DFT results

r2SCAN meta-GGA run on tetragonal YScAg2 in P4/mmm, tetragonal finished: width of the photon-energy range with hyperbolic dispersion = 0.00 eV, mean imaginary part of the interband dielectric function from 800 to 2500 nm = 26
r2SCAN meta-GGA run on tetragonal CaPtGe3 in I4mm, tetragonal finished: width of the photon-energy range with hyperbolic dispersion = 0.00 eV, mean imaginary part of the interband dielectric function from 800 to 2500 nm = 35
r2SCAN meta-GGA run on hexagonal Zr6Bi2P in P-62m, hexagonal finished: width of the photon-energy range with hyperbolic dispersion = 0.00 eV, mean imaginary part of the interband dielectric function from 800 to 2500 nm = 34
r2SCAN meta-GGA run on Mg5Pt4Zn4 in I4/m finished: width of the photon-energy range with hyperbolic dispersion = 0.00 eV, mean imaginary part of the interband dielectric function from 800 to 2500 nm = 57
r2SCAN meta-GGA run on orthorhombic Y6Ni2Te in Immm, orthorhombic finished: width of the photon-energy range with hyperbolic dispersion = 0.00 eV, mean imaginary part of the interband dielectric function from 800 to 2500 nm = 37
r2SCAN meta-GGA run on BaNi2Sb2 in C2/m finished: width of the photon-energy range with hyperbolic dispersion = 0.00 eV, mean imaginary part of the interband dielectric function from 800 to 2500 nm = 24
r2SCAN meta-GGA run on tetragonal ScMgCu4Al2 in P4/mmm, tetragonal finished: width of the photon-energy range with hyperbolic dispersion = 0.00 eV, mean imaginary part of the interband dielectric function from 800 to 2500 nm = 40
r2SCAN meta-GGA run on ScAg7Zn5 in Imm2 finished: width of the photon-energy range with hyperbolic dispersion = 0.00 eV, mean imaginary part of the interband dielectric function from 800 to 2500 nm = 57
r2SCAN meta-GGA run on hexagonal Zr6FeSi2 in P-62m, hexagonal finished: width of the photon-energy range with hyperbolic dispersion = 0.00 eV, mean imaginary part of the interband dielectric function from 800 to 2500 nm = 44
r2SCAN meta-GGA run on tetragonal Mg3AgAu2 in P4/mmm, tetragonal finished: width of the photon-energy range with hyperbolic dispersion = 0.00 eV, mean imaginary part of the interband dielectric function from 800 to 2500 nm = 26
r2SCAN meta-GGA run on tetragonal HfTiAuIn in P4mm, tetragonal finished: width of the photon-energy range with hyperbolic dispersion = 0.00 eV, mean imaginary part of the interband dielectric function from 800 to 2500 nm = 35
r2SCAN meta-GGA run on monoclinic ZnGa4Sn in C2/m, monoclinic finished: width of the photon-energy range with hyperbolic dispersion = 0.00 eV, mean imaginary part of the interband dielectric function from 800 to 2500 nm = 110
r2SCAN meta-GGA run on Ba2IrGa7 in P-4m2 finished: width of the photon-energy range with hyperbolic dispersion = 0.00 eV, mean imaginary part of the interband dielectric function from 800 to 2500 nm = 37
r2SCAN meta-GGA run on orthorhombic Zr3Pt in Cmcm, orthorhombic finished: width of the photon-energy range with hyperbolic dispersion = 0.00 eV, mean imaginary part of the interband dielectric function from 800 to 2500 nm = 50
r2SCAN meta-GGA run on tetragonal La2MgAg3Zn4 in P-4m2, tetragonal finished: width of the photon-energy range with hyperbolic dispersion = 0.00 eV, mean imaginary part of the interband dielectric function from 800 to 2500 nm = 36
r2SCAN meta-GGA run on orthorhombic Y6Ni2Pt in Immm, orthorhombic finished: width of the photon-energy range with hyperbolic dispersion = 0.00 eV, mean imaginary part of the interband dielectric function from 800 to 2500 nm = 36